{"formula": "wurtzite AlN", "sg": "P63mc", "case": "Zr on Al's site next to a vacancy of N, charge 0, spin 1, about Cs symmetry, nucleus: Al with 3 N at 1.89 to 1.92 Å, 2.84 Å from the atom with the most spin", "xc": "PBEsol on HSE06 geometries", "quadrupole coupling eQVzz/h of ²⁷Al [MHz]": 6.78, "net spin on the atom (in its Voronoi cell) [electrons]": 0.199}